First-principles data

silver nickel vanadium selenide AgNi2VSe4 (P-42m) by DFT-r2SCAN → net moment 0.00 μB/atom